Simulation summary

Q: What does rev-vdW-DF2 give for monoclinic Bi1 I2 in C2/m?
A: The average distance from the Bi site to its 3 nearest neighbors is 3.108 angstrom.